Calculated properties

DD-PBE0 on HSE06 geometries gives Liᵢ–Mn_Ga in wurtzite gallium(III) nitride in P6₃mc, No. 186 (charge 0, spin 5/2, about Cs symmetry, nucleus: Ga with 4 N at 1.92 to 1.96 Å, 3.18 Å from the atom with the most spin, mean of 2 alike) a C_Q(⁶⁹Ga) of -9.75 MHz and a N↑ − N↓ in the atom's Voronoi cell of 0.010 electrons.